ordered NaI₀.₂₅Cl₀.₇₅ in P2/c, no. 13
functional: r2SCAN+rVV10
calculated lowest direct bandgap including spin-orbit interaction: 4.41 eV

Ca1 I6 Pb1 Tl2 in R3, no. 146
functional: r2SCAN+rVV10
calculated lowest direct bandgap including spin-orbit interaction: 2.52 eV

CsRb3Te2 in P-4m2
functional: r2SCAN+rVV10
calculated lowest direct bandgap including spin-orbit interaction: 1.98 eV

C₁₇H₁₇I₂N₂P in P1̄, no. 2
functional: r2SCAN+rVV10
calculated lowest direct bandgap including spin-orbit interaction: 2.74 eV

F6 Hg1 K1 Tl1 in P312, no. 149
functional: r2SCAN meta-GGA
calculated lowest direct bandgap including spin-orbit interaction: 2.80 eV

Br6 Cs2 Hg1 Se1 in I4/mmm, no. 139
functional: r2SCAN+rVV10
calculated lowest direct bandgap including spin-orbit interaction: 1.29 eV

LiTl2AgTe2 in Ibam
functional: r2SCAN+rVV10
calculated lowest direct bandgap including spin-orbit interaction: 0.86 eV

ReP3 in Pnma
functional: r2SCAN meta-GGA
calculated lowest direct bandgap including spin-orbit interaction: 0.11 eV

As1 Br2 I1 Zn3 in Pm, no. 6
functional: r2SCAN+rVV10
calculated lowest direct bandgap including spin-orbit interaction: 1.81 eV

Cl10 K4 O1 Os2 in I4/mmm, no. 139
functional: r2SCAN+rVV10
calculated lowest direct bandgap including spin-orbit interaction: 0.63 eV

CsTlThCl6 in P-31c
functional: r2SCAN+rVV10
calculated lowest direct bandgap including spin-orbit interaction: 4.02 eV

As2 Co1 Ir1 Ti2 in Pm, no. 6
functional: r2SCAN meta-GGA
calculated lowest direct bandgap including spin-orbit interaction: 1.09 eV